formula & symmetry & functional & shear modulus [GPa] & Young's modulus [GPa] & Poisson ratio & density [g/cm³] & hydrostatic bulk modulus [GPa] & universal anisotropy index \\
\hline
tetragonal Ba2Sr2As2O & No. 139 & r2SCAN+rVV10 & 31.3 & 77.5 & 0.24 & 4.99 & 48.9 & 0.30 \\
Pt2FeAl & I4/mmm & r²SCAN & 86.9 & 229 & 0.32 & 13.9 & 213 & 0.44 \\
tetragonal La5AgAu4 & No. 123 & r²SCAN & 19.3 & 52.9 & 0.37 & 9.76 & 67.5 & 0.00 \\
hexagonal SrIr6Si4 & No. 187 & r²SCAN & 113 & 293 & 0.30 & 13.7 & 240 & 0.03 \\